DFT results

trigonal ordered Ga0.5Al0.5Sb [P3m1] by PBEsol0 -> calculated minimum direct band gap 1.263 eV
rhombohedral Pb2BiTaO6 [R-3] by HSE06@PBE -> calculated minimum direct band gap 2.996 eV
BaPbHf2O6 [P4/mmm], -4.5% biaxial strain in the (001) plane by PBEsol -> calculated minimum direct band gap 3.366 eV
Lu2GaScO6 [P-6m2] by r²SCANh -> calculated minimum direct band gap 4.430 eV